Y2Ni3RuGe4 (P-4m2) by r2SCAN → reflectivity (450 nm) 46 %, reflectivity (550 nm) 51 %, reflectivity (633 nm) 49 %, reflectivity (650 nm) 52 %
TcTb6O12 (R-3) by r2SCAN (remark: 4f levels left out) → ΔE_hull 0.0 meV/atom, mass density 7.98 g cm⁻³, net magnetic moment excluding 4f moments 1 μB per formula unit